DFT results

Within r²SCAN+rVV10, CHF₃ adsorbed on 4H-SiC(0001) with monolayer H termination of the top Si atoms (coverage 1.02 per nm², intact) is found to have a smallest interatomic distance between non-bonded adsorbate H and surface H atoms of 2.54 Å, a maximum adsorption-induced C–F bond length change of -0.002 Å and a maximum adsorption-induced C–H bond length change of 0.001 Å.
Zr(NEt2)4 adsorbed on hydroxylated α-Al2O3(0001), with 15.3 bridging OH per nm² (coverage 0.73 per nm², intact) was studied in r²SCAN+rVV10, where its smallest interatomic distance between non-bonded adsorbate H and surface H atoms equals 2.01 Å, its maximum adsorption-induced Zr–N bond length change equals 0.034 Å, its maximum adsorption-induced C–H bond length change equals 0.017 Å and its maximum adsorption-induced C–N bond length change equals 0.012 Å.
SiMe4 adsorbed on Si(110), with one H on each top Si atom (coverage 0.80 per nm², intact) was studied in r²SCAN+rVV10, where its smallest interatomic distance between non-bonded adsorbate H and surface H atoms equals 2.38 Å.
Within r²SCAN+rVV10, SiMe4 adsorbed on TiN(111), with a full layer of O in the places of the next N, and H on one O in three (coverage 1.08 per nm², intact) (remark: an idealized termination) is found to have a smallest interatomic distance between non-bonded adsorbate H and surface H atoms of 2.04 Å.